- RuTi2C2N (P-3m1, no. 164): PBEsol resistivity times mean free path, ρλ (in the basal plane) 16.72 10⁻¹⁶ Ω m², resistivity times mean free path, ρλ (along c) 6.899 10⁻¹⁶ Ω m², Poisson's ratio (Hill average) 0.310, longitudinal speed of sound in a polycrystal 8.376 km/s, transverse speed of sound in a polycrystal 4.393 km/s, elastic Debye temperature 687.6 K
- RuCu (P-6m2, no. 187): PBEsol resistivity times mean free path, ρλ (in the basal plane) 4.154 10⁻¹⁶ Ω m², resistivity times mean free path, ρλ (along c) 5.857 10⁻¹⁶ Ω m²
- Ta (Im-3m), +2% biaxial strain in the (001) plane: r2SCAN resistivity times mean free path, ρλ (in the basal plane) 4.622 10⁻¹⁶ Ω m², resistivity times mean free path, ρλ (along c) 4.104 10⁻¹⁶ Ω m², energy relative to the unstrained cell 10.08 meV/atom, mean in-plane stress, positive in tension 4.429 GPa
- Cu (Fm-3m), -2.4% biaxial strain in the (001) plane, other dimensions held: PBEsol resistivity times mean free path, ρλ (in the basal plane) 6.317 10⁻¹⁶ Ω m², resistivity times mean free path, ρλ (along c) 6.245 10⁻¹⁶ Ω m², energy relative to the unstrained cell 15.43 meV/atom, mean in-plane stress, positive in tension -9.794 GPa
- Nb2CN (P4/mmm, no. 123): PBEsol resistivity times mean free path, ρλ (in the basal plane) 5.836 10⁻¹⁶ Ω m², resistivity times mean free path, ρλ (along c) 5.614 10⁻¹⁶ Ω m²
- omega-phase titanium: r2SCAN resistivity times mean free path, ρλ (in the basal plane) 18.62 10⁻¹⁶ Ω m², resistivity times mean free path, ρλ (along c) 19.42 10⁻¹⁶ Ω m²
- β-tin (I41/amd, no. 141), -2.4% (001) biaxial strain: r2SCAN resistivity times mean free path, ρλ (in the basal plane) 8.383 10⁻¹⁶ Ω m², resistivity times mean free path, ρλ (along c) 9.188 10⁻¹⁶ Ω m²
- TaZrC2 (P-4m2, no. 115): PBEsol resistivity times mean free path, ρλ (in the basal plane) 13.50 10⁻¹⁶ Ω m², resistivity times mean free path, ρλ (along c) 14.69 10⁻¹⁶ Ω m²
- Cu3Au-type Pt3Sn, -1% (001) biaxial strain: r2SCAN resistivity times mean free path, ρλ (in the basal plane) 29.46 10⁻¹⁶ Ω m², resistivity times mean free path, ρλ (along c) 38.00 10⁻¹⁶ Ω m², energy relative to the unstrained cell 2.547 meV/atom, mean in-plane stress, positive in tension -2.600 GPa
- RuAgCu2 (P3m1, no. 156): r2SCAN resistivity times mean free path, ρλ (in the basal plane) 5.988 10⁻¹⁶ Ω m², resistivity times mean free path, ρλ (along c) 13.55 10⁻¹⁶ Ω m²
- face-centered cubic iridium, -1.5% (001) biaxial strain: r2SCAN resistivity times mean free path, ρλ (in the basal plane) 3.746 10⁻¹⁶ Ω m², resistivity times mean free path, ρλ (along c) 3.480 10⁻¹⁶ Ω m², energy relative to the unstrained cell 14.69 meV/atom, mean in-plane stress, positive in tension -11.36 GPa
- Hf2CuAl (P4/mmm, no. 123), lattice fixed to that of Ti2CuAl: r2SCAN resistivity times mean free path, ρλ (in the basal plane) 9.747 10⁻¹⁶ Ω m², Poisson's ratio (Hill average) 0.315, longitudinal speed of sound in a polycrystal 5.187 km/s, transverse speed of sound in a polycrystal 2.698 km/s, elastic Debye temperature 364.5 K
- NiSi2 (Fm-3m), -2.25% uniaxial strain along [001]: PBEsol resistivity times mean free path, ρλ (in the basal plane) 12.62 10⁻¹⁶ Ω m², resistivity times mean free path, ρλ (along c) 14.33 10⁻¹⁶ Ω m², energy relative to the unstrained cell 1.546 meV/atom, uniaxial stress, positive in tension -1.643 GPa
- InCu2Sn (P-6m2), on the lattice of AgCu2Sn: PBEsol resistivity times mean free path, ρλ (in the basal plane) 8.092 10⁻¹⁶ Ω m², resistivity times mean free path, ρλ (along c) 9.393 10⁻¹⁶ Ω m²
- B1 tantalum carbide, +0.5% (001) biaxial strain: r2SCAN resistivity times mean free path, ρλ (in the basal plane) 7.029 10⁻¹⁶ Ω m², resistivity times mean free path, ρλ (along c) 7.058 10⁻¹⁶ Ω m², energy relative to the unstrained cell 1.494 meV/atom, mean in-plane stress, positive in tension 4.271 GPa
- MoVN2 (P-6m2, no. 187), lattice fixed to that of NbVN2: PBEsol resistivity times mean free path, ρλ (in the basal plane) 8.440 10⁻¹⁶ Ω m², resistivity times mean free path, ρλ (along c) 113.7 10⁻¹⁶ Ω m²
- NiAs-type IrSn: PBEsol resistivity times mean free path, ρλ (in the basal plane) 9.848 10⁻¹⁶ Ω m², resistivity times mean free path, ρλ (along c) 14.31 10⁻¹⁶ Ω m²
- L12 scandium trialuminide, +2.4% (111) biaxial strain: r2SCAN resistivity times mean free path, ρλ (in the basal plane) 12.99 10⁻¹⁶ Ω m², resistivity times mean free path, ρλ (along c) 13.33 10⁻¹⁶ Ω m², energy relative to the unstrained cell 12.53 meV/atom, mean in-plane stress, positive in tension 4.741 GPa
- cubic titanium hydride, -1.5% (001) biaxial strain: LDA resistivity times mean free path, ρλ (in the basal plane) 12.39 10⁻¹⁶ Ω m², resistivity times mean free path, ρλ (along c) 13.59 10⁻¹⁶ Ω m², energy relative to the unstrained cell -1.188 meV/atom, mean in-plane stress, positive in tension 0.917 GPa
- RuIr (P-3m1, no. 164): PBEsol resistivity times mean free path, ρλ (in the basal plane) 4.919 10⁻¹⁶ Ω m², resistivity times mean free path, ρλ (along c) 5.748 10⁻¹⁶ Ω m²
- TaCuNiAl (P4mm, no. 99): PBEsol resistivity times mean free path, ρλ (in the basal plane) 6.019 10⁻¹⁶ Ω m², resistivity times mean free path, ρλ (along c) 12.04 10⁻¹⁶ Ω m², Poisson's ratio (Hill average) 0.335
- B2 ruthenium aluminide (Pm-3m, no. 221), +2.4% (001) biaxial strain: PBE resistivity times mean free path, ρλ (in the basal plane) 5.898 10⁻¹⁶ Ω m², resistivity times mean free path, ρλ (along c) 5.271 10⁻¹⁶ Ω m²
- B2 cobalt aluminide (Pm-3m, no. 221), +2.25% (111) biaxial strain: PBEsol resistivity times mean free path, ρλ (in the basal plane) 16.81 10⁻¹⁶ Ω m², resistivity times mean free path, ρλ (along c) 17.15 10⁻¹⁶ Ω m², energy relative to the unstrained cell 15.21 meV/atom, mean in-plane stress, positive in tension 9.202 GPa
- α-zirconium, +1% (0001) biaxial strain: r2SCAN resistivity times mean free path, ρλ (in the basal plane) 16.01 10⁻¹⁶ Ω m², resistivity times mean free path, ρλ (along c) 12.07 10⁻¹⁶ Ω m², energy relative to the unstrained cell 2.552 meV/atom, mean in-plane stress, positive in tension 1.625 GPa